First-principles data

DFT-PBEsol predicts that Ti2PtGe2 in P4/mbm has a Debye temperature from elastic constants of 393.0 K. PET-MAD-S 1.6 (machine-learned potential) predicts that YAlSi in P-62m has an enthalpy of formation of -0.60 eV atom⁻¹. rVV10 predicts that the (100) surface of BaMgPt2Al in #119 (thickness t = 6.4 Å) has a vacuum work function of 3.71 eV. DFT-PBEsol predicts that PtAg8 in #139 has an enthalpy of formation of 0.00 eV atom⁻¹. DFT (LDA) predicts that the neutral Pd vacancy (V_Pd) (site 5 of 5) in TaFePd14 in #123 (32-site supercell) has a DOS within ~0.4 eV of EF of 0.989 states/eV per atom, a spin polarization near the Fermi level of -11.20 %, a net magnetic moment of the simulation cell (spin only) of 8.128 μB and a largest on-site spin moment of 3.198 μB. mBEEF predicts that the (001) surface of Ti2Cr2C3 in #12 (thickness t = 14.4 Å) (remark: doubtful: the cells may be in different spin or electronic states, so their differences needn't come from the stated change) has a vacuum work function of 3.89 eV. vdW-DF3-opt2 predicts that the (100) surface of HfZr5C4 in #12 (thickness t = 20.8 Å) has a calculated bandgap energy of 0.00 eV. mTASK gives the neutral Nb vacancy (V_Nb) (site 3 of 3) in TaNb5C3 in #146 (36-site supercell) a DOS within ~0.4 eV of EF of 0.428 states/eV per atom. r2SCAN+SOC gives the (100) surface of Cu3Sn in #139 (thickness t = 5.7 Å) a surface energy γ of 1.17 J/m2. DFT-HSE06 predicts that the neutral In vacancy (V_In) in Ni4CuIn in #216 (pure-element reservoirs, 24-atom supercell) (remark: not the ground state; doubtful: it includes the strain energy of another functional's geometry) has a defect formation energy of 3.20 eV. DFT-PBEsol predicts that the (110) surface of Ru4Pt3 in I4/mmm (3.8 Å film) has a DOS within ~0.2 eV of EF of 1.526 states/eV per atom. DFT-HSE06 gives ZrTi2Nb6 in #12 a calculated bandgap energy of 0.00 eV. DFT-PBEsol predicts that the (110) surface of Sc2RuSn in #123 (thickness t = 9.1 Å) (remark: doubtful) has a DOS within ~0.2 eV of EF of 0.840 states/eV per atom. DFT-r2SCAN gives Ag2Cu5 in #166 a DOS within ~0.2 eV of EF of 0.276 states/eV per atom. PET-OMat-S+D3(BJ) (machine-learned potential) gives Zn replacing In (Zn_In) in InAl5P3Sb3 in #156 (site fraction 1/4) an energy of substitution of -0.45 eV. DFT-PBEsol gives Sn replacing Mg (Sn_Mg) in MgScCu2 in #225 (site fraction 1/8) a DOS within ~0.4 eV of EF of 0.573 states/eV per atom. B3LYP predicts that stannite Cu2HgSiTe4 in I-42m has a calculated maximum bandgap in the neighbourhood of the Fermi energy of 1.257 eV and a calculated energy gap between occupied and unoccupied states of 1.257 eV. PET-OMat-S (machine-learned potential) gives Co2Au10InSn3 in Cm a highest phonon frequency at q = 0 for the cell used in the calculation of 159.1 cm⁻¹. DFT (LDA) predicts that W substituting for In in In2Si2O7 in Fd-3m (1 in 8) (remark: doubtful: the moment doesn't fit the electron count, so bands are partly filled on this k-mesh) has a net magnetic moment of the simulation cell (spin only) of 1.162 μB and a largest on-site spin moment of 0.539 μB. r2SCAN+D3(BJ) predicts that In2Ga2S3Se in #8 has a directional harmonic mean hole mass ⟨1/mh*⟩⁻¹ of 0.374 m₀. GFN1-xTB (tight binding) predicts that SnC5Si2 in #82 has a single-crystal elastic constant C33 of 395.7 GPa, a single-crystal elastic constant C44 of 183.5 GPa, a highest phonon frequency at q = 0 for the cell used in the calculation of 950.1 cm⁻¹, a Voigt-Reuss-Hill Poisson ratio ν_VRH of 0.245, a Vickers hardness (empirical model) of 22.45 GPa and a longitudinal wave speed cL in a polycrystal of 9.517 km/s. DFT-r2SCAN predicts that neutral Sn on the Mn site (Sn_Mn) in TiMnIrSn in #216 (32-site supercell) has an average outward displacement of the defect's nearest neighbors of 0.088 angstrom and a greatest distance moved by any host atom of 0.116 angstrom. DFT-PBEsol gives a (101)-cut slab of Hf3Ru2Pd (slab thickness ca. 12 Å, Miller indices {310} in the underlying cubic lattice, Os substitution at the outermost Ru positions) a ⟨dNN⟩ of 2.690 angstrom, a vertical distance between the top and bottom atoms of 10.70 angstrom and a dNN between a substituted site and the rest of the film of 2.567 angstrom. DFT-PBEsol predicts that L12 Fe3Ge has a cell parameter a of 3.584 angstrom. When Fe3Ge (Pm-3m) is measured, a = 3.66 Å (cubic L1_2 (ε1)).